DFT results

Compound	Space group	Functional	Enthalpy of mixing ΔH_mix from the R-3m end members Bi2Te3 and Sb2Te3 [meV/atom]
BiSbTe3	P2/m	PBE+D3(BJ)	2.504